Calculated properties

- chalcopyrite CuInTe2, gap: HSE06: r²SCAN+rVV10 with the gap of HSE06, with independent particles layer thickness d (OD = 3, λ = 193 nm) 49 nm, refractive index n of the film at 193 nm 1.86, film extinction coefficient at 193 nm 2.18